## HfO2 (Pca21), Ta on Hf's site next to Y on Hf's site, charge +1, spin 1/2, about C1 symmetry, nucleus: Hf with 7 O at 2.03 to 2.28 Å, 4.53 Å from the atom with the most spin
HSE06 results
remark: the electron may be partly the host's own; the isotropic part lacks core polarization
principal component of A(¹⁷⁷Hf) with the smallest absolute value: 0.28 MHz
¹⁷⁷Hf principal hyperfine coupling constant (middle by magnitude): 0.44 MHz
¹⁷⁷Hf A-tensor eigenvalue of largest magnitude: 6.48 MHz